Simulation summary

| Crystal | Symmetry | System | Functional | Remark | Result | lab value |
|---|---|---|---|---|---|---|
| trigonal In6SbAs5 | No. 156 | - | PBE+D3(BJ) | doubtful: it includes the strain energy of another functional's geometry | ΔHf -0.1 eV per atom | - |
| orthorhombic FeNiB | No. 46 | +3.6% biaxial strain in the (001) plane | DFT-PBEsol | - | distance from Fe to its farthest first-shell neighbor 2.821 Å; ε⊥ (normal to the (001) plane) -3.122 % | - |
| Cs4PbCTe | R3m | - | WC | - | orientationally averaged effective hole mass (harmonic average) 3.425 mₑ | - |
| InGa4AsSb4 | R3m | +1% biaxial strain in the (11-20) plane | PET-MAD-S 1.6 (machine-learned potential) | - | atomic volume 29 Å³/atom | - |
| rhombohedral In4LiF5 | No. 166 | - | SevenNet-0 (machine-learned potential) | - | atomic volume 17 Å³/atom | - |
| tetragonal Cs2PbHgBr6 | No. 123 | at 1.5 GPa | DFT-PBE | - | a 5.764 Å; cell parameter along the c axis 11.30 Å; ρ_calc 5.100 g/cm^3; mean nearest-neighbour distance 3.037 Å | - |
| rhombohedral InAlO3 | No. 155 | - | DFT-r2SCAN | - | polycrystalline shear modulus in the Voigt-Reuss-Hill approximation 96.54 GPa; polycrystalline Young's modulus (Hill) 251.6 GPa; C11 376.1 GPa; C12 178.7 GPa; C13 125.9 GPa | - |
| Hf4PtCd | C2/m | - | DFT-r2SCAN | - | a 11.80 Å; b-axis length 3.276 Å; cell parameter along the c axis 6.530 Å; ρ_calc 13.95 g/cm^3; mean nearest-neighbour distance 2.922 Å; conventional unit-cell parameter β 105.6 deg | - |
| orthorhombic LaFeO3 | No. 74 | at 3 GPa | DFT-PBEsol | - | ρ_calc 7.331 g/cm^3; mean nearest-neighbour distance 2.019 Å; closest interatomic contact involving iron 1.917 Å | LaFeO3 (orthorhombic perovskite, Pbnm, Pnma) at ambient pressure: density 6.705 g/cm³ (powder, XRD Rietveld refinement) |
| monoclinic Ge3Si | No. 12 | -0.8% biaxial strain in the (100) plane | Tersoff (force field) | - | total energy per atom referenced to zero strain 1.718 meV/atom; average in-plane stress (tensile positive) -1.581 GPa | - |
| SnGe3 | P-4m2 | Pmm2 order | DFT (LDA) | - | N(E) within ~0.4 eV of EF 0.083 states/eV per atom | - |
| 1T-PtSe2 | No. 164 | - | rev-vdW-DF2 | - | lowest zone-center optical phonon frequency (negative if imaginary) 158.0 1/cm | - |